Computed values

At the LAK on r2SCAN geometries level, a Zn atom (neighbours O at 1.94, 1.94, 2.02 and 2.04 Å; nearest metal Zn at 3.04 Å; 4.36 Å from the defect) at interstitial H (charge 0; as H on metal; nearest metals Zn at 1.7 Å, In at 2.5 Å, Zn at 3.1 Å, In at 3.1 Å and In at 3.3 Å) in a-In–Ga–Zn–O with cation ratio In:Ga:Zn = 5:1:6 (remark: a learned potential made the glass; the structure isn't a minimum in HSE06; the isotropic part lacks core polarization; this form is never the stable one in HSE06) shows an a_iso(⁶⁷Zn) of -3.8 MHz, a principal value of A(⁶⁷Zn) with the smallest magnitude of -1.8 MHz, a ⁶⁷Zn hyperfine principal value (intermediate in magnitude) of -4.1 MHz and a largest-magnitude principal value of the ⁶⁷Zn hyperfine tensor of -5.5 MHz.
According to r2SCAN, an O vacancy holding one H in amorphous In-Ga oxide (In:Ga = 1:2) (charge 0, with H bonded to Ga at 1.58 Å, In at 2.20 Å, and 2.69 Å from the nearest O) (remark: a learned potential made the glass) has a net atomic charge of H from Bader analysis of -0.44 e.
At the r2SCAN level, interstitial F in monoclinic ZrO2 (P21/c) (charge -1, atom: F with 3 Zr at 2.18 to 2.44 Å and 6 O at 2.28 to 2.62 Å, part of the defect) shows a ground-state Bader charge of F of -0.80 e.
According to HSE06 on r2SCAN geometries, a Ga atom (bonded to 5 O; to 4 O without the defect; 3.56 Å from the defect) at an O vacancy (charge +2; the missing O was bonded to 3 Ga; nearest metals Ga at 1.9 Å, Ga at 2.1 Å, Ga at 2.3 Å, Ga at 3.0 Å and Ga at 3.1 Å) in amorphous Ga2O3 (remark: such values missed their lab check; a learned potential made the glass; includes a lasting rearrangement of the glass) has a ⁷¹Ga NMR quadrupolar coupling parameter C_Q of 16.8 MHz.
According to r2SCAN+rVV10, SiH4 adsorbed on fluorinated monoclinic HfO2(001), with 7.6 bridging F per nm² (coverage 0.95 per nm², intact) (remark: one of several forms of this termination; the surface is metastable, as it has a lower form) has an adsorption-induced deformation energy of the surface of 0.05 eV, a distortion energy of the adsorbate, E_dist,ads of 0.02 eV, a ΔE_int of the deformed adsorbate and slab of -0.52 eV, an E_ads,nl (nonlocal dispersion part of the adsorption energy) of -0.19 eV, a change in zero-point energy upon adsorption of 0.06 eV and a highest normal-mode wavenumber of the adsorbate in the harmonic approximation of 2286 1/cm.
At the rev-vdW-DF2 level, the band of the N-C stretch of C bonded to two C and N (mixed with the skeletal bend at C bonded to two C and N; C-C stretch of CH bonded to two C; one mode per cell) at the reacting site after the step aniline → NHPh* + H* (aniline dissociates at a bond to H) on adsorbate-free Cu(111) (0.9 nm² per periodic cell) (remark: not checked against measurements; the product may have lower forms) shows an integrated IR absorption intensity per cell, polarised along the surface normal of 1.5 km/mol.
At the rev-vdW-DF2 level, CCHCHCHC(C)CC* on Mo(321) shows a shortest adsorbate-to-substrate C–Mo bond distance of 2.06 Å and a longest intra-adsorbate C-C bond length of 1.53 Å.
According to ωB97M-V//PBE0-D3(BJ) in PySCF, the gas-phase reaction CoCl2(tmeda) + H2 → CoHCl(tmeda) + HCl (tmeda: tetramethylethylenediamine) (remark: not checked against measurements) has a ΔrH(298 K) of 168.5 kJ mol⁻¹.